DFT results

## WOF3(ads) → WOF2(ads) + F(ads) on the W(110) surface
RPBE//rev-vdW-DF2 results
remark: this method puts whole depositions too far uphill
reaction energy relative to isolated adsorbed species, without coadsorbate interactions: 0.14 eV

## formation of MoO2N* and HCl* from MoO2NCl* and H* on the (001) facet of β-Mo2N terminated by both molybdenum and nitrogen
RPBE//rev-vdW-DF2 results
remark: this method puts whole depositions too far uphill
reaction energy relative to isolated adsorbed species, without coadsorbate interactions: 1.67 eV

## SiHN(C(CH3)(NCH3))(CH3)* → SiN(C(CH3)(NCH3))(CH3)* + H* on the Ru(10-15) surface
rev-vdW-DF2 results
remark: not checked against measurements
reaction energy relative to isolated adsorbed species, without coadsorbate interactions: -0.54 eV

## a-MoO3 with 4.1 OH/nm² (Mo native oxide model), reaction O-H* + Hf(NMe2)4 → O-Hf(NMe2)3* + HNMe2 (Hf(NMe2)4 = tetrakis(dimethylamido)hafnium), surface cell area 1.46 nm²
r2SCAN+rVV10 results
remark: not checked against measurements; one patch of a glass that a learned potential made
reaction energy to the fully separated products, referenced to the separated reactants: -1.90 eV
reaction energy from the separated reactants to the separated products, with the surface annealed: -2.25 eV